DFT results

Q: What does r²SCAN give for PtZn2Ge (P6_3/mmc)?
A: The enthalpy of formation is -0.27 eV/atom.

Task: estimate the GGA-PBEsol result for Hf3ZrO8 (P2/m).
Answer: enthalpy of formation -3.49 eV/atom

Q: What does r²SCAN give for InGaAl2P2Sb2 (Pm)?
A: The enthalpy of formation is -0.37 eV/atom.

Task: estimate the OFR2 result for Ta2MoN3 (P-62c).
Answer: enthalpy of formation -1.03 eV/atom

Task: estimate the AM05 result for Cs2Li2ZrSe4 (C222) (remark: doubtful: it includes the strain energy of another functional's geometry).
Answer: enthalpy of formation -1.31 eV/atom

Q: What does r²SCAN give for GeN3Cl (P21/m) (remark: doubtful: it relaxed to a cell whose proportions differ from the given one's by over 8%)?
A: The enthalpy of formation is 0.18 eV/atom.

Q: What does DFT-LDA give for BaSr3Sb2O (I4mm)?
A: The enthalpy of formation is -1.75 eV/atom.

Task: estimate the PET-OMat-S (machine-learned potential) result for MgZn3S2SeTe (Pm).
Answer: enthalpy of formation -0.77 eV/atom

Task: estimate the r²SCAN result for Na2Ni2PdSe4 (C2/m).
Answer: enthalpy of formation -0.64 eV/atom

Task: estimate the GGA-PBEsol result for Sr2ZnO3 (Immm).
Answer: enthalpy of formation -2.20 eV/atom

Q: What does HSE give for CdHg4Zn3S8 (R3m)?
A: The enthalpy of formation is -0.56 eV/atom.

Task: estimate the LAK result for Al6P5As (C222) (remark: doubtful: it includes the strain energy of another functional's geometry).
Answer: enthalpy of formation -0.73 eV/atom

Q: What does GGA-PBEsol give for Ge4SSeTe2 (R3m)?
A: The enthalpy of formation is 0.01 eV/atom.

Task: estimate the GGA-PBEsol result for V2PtGa (P4/mmm).
Answer: enthalpy of formation -0.43 eV/atom

Task: estimate the PET-MAD-S 1.6 (machine-learned potential) result for GaAl2B2P5 (R3m).
Answer: enthalpy of formation -0.35 eV/atom

Task: estimate the r²SCAN result for Sr6GeO8 (Fm-3m).
Answer: enthalpy of formation -2.76 eV/atom